Computed values

We ran r2SCAN on U2PaS6 (Immm, No. 71) and found that its magnetic moment per atom is 0.56 μB/atom.
We ran r2SCAN on PtLa6O12 (R-3, No. 148) and found that its main component Vzz of the EFG tensor at La is -20.8 ×10²¹ V/m², its EFG asymmetry parameter η at the La site is 0.36, its magnitude of e²qQ/h at the La site is 104 MHz and its maximum lanthanum nuclear quadrupole resonance (NQR) frequency is 21.9 MHz.